Simulation summary

Formula	Space group	Case	Method	Remark	ΔEf [eV]
La₅Ge₂Te	#69	neutral V_Te, 32-atom supercell, elemental reference states	HSE	doubtful: it includes the strain energy of another functional's geometry	4.1
MgTaRh2	I4/mmm	neutral Mg vacancy, 32-atom cell, from the pure elements	HSE	doubtful: it includes the strain energy of another functional's geometry	2.3
ordered GeS₀.₃₇₅Se₀.₅Te₀.₁₂₅	#8	neutral V_Ge (site 2 of 8), 48-atom supercell, elemental reference states	r²SCAN	doubtful: it includes the strain energy of another functional's geometry	-0.2
ScAl₂Si (scandium aluminum silicide)	#119	neutral Al_Si, 36-atom supercell, elemental reference states	HSE	doubtful: it includes the strain energy of another functional's geometry	0.1
URhGa	P-62m	neutral U interstitial, 27-atom cell, from the pure elements	SevenNet-0 (machine-learned potential)	-	1.1
Fr3Cu3As2	R-3m	neutral H interstitial, 32-atom cell, from the pure elements	HSE	doubtful: it includes the strain energy of another functional's geometry	1.6
Sc5Al3N8	P4mm	neutral Al-on-Sc antisite (site 1 of 4), 32-atom cell, from the pure elements	HSE	doubtful: it includes the strain energy of another functional's geometry	2.2
Ca-Zn-Al compound Ca₆ZnAl	#12	neutral V_Zn, 32-atom supercell, elemental reference states	HSE	doubtful: it includes the strain energy of another functional's geometry	0.9
B33 HfPt	#63	neutral V_Pt, 24-atom simulation cell, Hf-rich chemical potentials	GGA-PBEsol	-	1.3
ordered WS₀.₅Se₁.₅	#44	neutral Liᵢ, 24-atom supercell, elemental reference states	r2SCAN+rVV10	doubtful: the cells may differ in a second way, such as a distortion that only some of them made, so their differences needn't come from the stated change	-0.2
WMo3S2Te6	Imm2	neutral Te-on-Mo antisite (next to 6 Te), 24-atom cell, from the pure elements	HSE	doubtful: it includes the strain energy of another functional's geometry	3.9
In₄Ga₂PAs₅	#5	neutral P_In (next to 3 As and 1 P), 36-atom supercell, elemental reference states	r2SCAN+rVV10	-	2.5
CaRh₂Ge₂ (calcium rhodium germanide)	#139	neutral Geᵢ, 25-atom supercell, elemental reference states	MACE-MPA-0 (machine-learned potential)	-	2.9
Ti-Pt-Ga compound TiPt₆Ga	#123	neutral Heᵢ, 32-atom supercell, elemental reference states	r²SCAN	-	4.0
TaWMo5	I4mm	neutral W vacancy, 35-atom cell, from the pure elements	r²SCAN	-	4.0
Ca2Pd6Ge3	P31m	neutral Ge-on-Pd antisite (10-fold site), 33-atom cell, from the pure elements	r²SCAN	-	0.4
Hf5IrGa2	Fmmm	neutral Xe interstitial, 32-atom cell, from the pure elements	r²SCAN	-	8.0
Sc-Sn compound Sc₅Sn₃	#193	neutral V_Sn, 32-atom simulation cell, Sn-rich chemical potentials	GGA-PBEsol	-	3.6
Sb₂SeTe₂	#2	neutral V_Te (site 1 of 3), 30-atom supercell, elemental reference states	SevenNet-l3i5+D3(BJ) (machine-learned potential)	-	1.1
V₂O₅ (vanadium oxide)	#43	neutral v_O (site 3 of 3), 28-atom simulation cell, O-rich chemical potentials	HSE	doubtful: it relaxed to a cell whose proportions differ from the given one's by over 8%	2.2
Hf-Zn-In compound Hf₂Zn₃In	#69	neutral Hf_In, 36-atom supercell, elemental reference states	SevenNet-l3i5 (machine-learned potential)	-	0.8
ZrNbNO₃	#4	neutral V_N, 24-atom supercell, elemental reference states	r²SCAN	-	3.2
In₆PAs₅	#146	neutral V_As (site 1 of 3), 24-atom supercell, elemental reference states	MACE-MPA-0 (machine-learned potential)	-	2.1
NiRhF₆ (nickel rhodium fluoride)	#149	neutral Hᵢ, 24-atom supercell, elemental reference states	HSE	doubtful: it includes the strain energy of another functional's geometry	-1.2